Computed values

TlCaBr3 in Cmcm, no. 63
functional: r2SCAN
E_form: -1.81 eV atom⁻¹

LiPd6Ge in Fm-3m
functional: r2SCAN
shear modulus: 38 GPa
Young's modulus E: 106 GPa

RbRh2Sb2 in I4/mmm, no. 139
functional: r2SCAN+rVV10
E_form: -0.54 eV atom⁻¹

Tl5Re6Se8Cl7 in R3c, no. 161
functional: r2SCAN+rVV10
computed band gap: 2.24 eV

Sc4C2As in Cmcm
functional: PBEsol
density ρ: 4.23 g/cm3
energy relative to competing phases: -11 meV/atom
Fermi-level density of states: 0.39 per eV per atom

SrCrTeO6 in P312
functional: r2SCAN
shear modulus: 47 GPa
Young's modulus E: 123 GPa

La5CuBi3 in P63/mcm, (11-20) surface
functional: r2SCAN+rVV10
specific surface energy: 0.95 J m⁻²

NiAgIn4 in P4/nbm, no. 125, slab: large
functional: RPBE
remark: −1.35 eV on another face
ΔE_CO* (RPBE): -0.92 eV

Pd4B in C2/c, (021) surface
functional: RPBE
vacuum work function: 4.59 eV

Cu2CdGeTeS3 in Cm
functional: r2SCAN+rVV10
density ρ: 5.18 g/cm3
energy relative to competing phases: 40 meV/atom
atomisation energy per atom: 3.57 eV atom⁻¹

NiIr2 in Immm, (110) surface
functional: r2SCAN
H adsorption energy (r2SCAN): -0.56 eV
O adsorption energy (r2SCAN): 0.52 eV
E_ads(H) − E_ads(O) (r2SCAN): -1.08 eV

CsEuAsTe3 in P21/c, (110) surface
functional: r2SCAN+rVV10
specific surface energy: 0.31 J m⁻²

YNb15B16 in Cmm2
functional: r2SCAN
density ρ: 7.37 g/cm3
energy relative to competing phases: 50 meV/atom
atomisation energy per atom: 7.02 eV atom⁻¹
Fermi-level density of states: 0.18 per eV per atom

VTe in P4/nmm, no. 129
functional: HSE06
computed band gap: 0.43 eV

Ta5Re in P4/mmm, no. 123
functional: r2SCAN+rVV10
shear modulus: 99 GPa
Young's modulus E: 261 GPa

DyScTe in P4/nmm, (100) surface
functional: r2SCAN
specific surface energy: 0.93 J m⁻²